DFT results

compound	symmetry	system	functional	remark	surface energy per unit area [J/m2]
ordered CdS₀.₅Te₀.₅	No. 31	(1 0 0) surface plane, 10.9-Å-thick slab	HSE06	-	0.26
Au₃Ag	No. 194	(0001) surface plane, 9.6-Å-thick slab	EAM (force field)	-	0.94
KZrF₅	No. 71	(0 0 1) surface plane, 13.7-Å-thick slab	r2SCAN	-	0.17
ordered Mg₀.₄Cd₀.₆S₀.₈Te₀.₂	No. 160	(112̄0) surface plane, 8.3-Å-thick slab	r²SCAN+rVV10	-	0.52
YSc2N3	P4/nmm	(100) surface, 9.8 Å film	PET-OMAD-S (machine-learned potential)	-	2.36
CdCo₂F₆	No. 162	(101̄0) surface plane, 13.4-Å-thick slab	HSE06	-	0.71
Ta₅NbMo₆	No. 71	(0 0 1) surface plane, 20.3-Å-thick slab	PBEsol	-	2.99
IrB₃	No. 187	(112̄0) surface plane, 4.4-Å-thick slab	r2SCAN	-	2.11
KFeAs	No. 129	(1 0 0) surface plane, 7.7-Å-thick slab	MACE-MPA-0 (machine-learned potential)	-	0.25
VW₈Mo₄	No. 166	(101̄1) surface plane, 11.4-Å-thick slab	r2SCAN	-	3.73
LaPd₄Sn₂	No. 136	(1 0 0) surface plane, 8.0-Å-thick slab	WC	doubtful: it includes the strain energy of another functional's geometry	1.12
BaMnP₂S₈	No. 147	(112̄0) surface plane, 8.7-Å-thick slab	PBEsol	-	0.51
Ba₂MgB₂S₆	No. 12	(1 0 0) surface plane, 5.0-Å-thick slab	rSCAN	doubtful: it includes the strain energy of another functional's geometry	0.50
IrAl₂	No. 63	(0 0 1) surface plane, 17.8-Å-thick slab	MACE-MPA-0 (machine-learned potential)	-	1.41
LaAuZn2In	I-4m2	(100) surface, 4.4 Å film	HSE06	doubtful: it includes the strain energy of another functional's geometry	0.90
Ga₂BP₃	No. 8	(0 1 0) surface plane, 10.9-Å-thick slab	PBEsol	-	0.94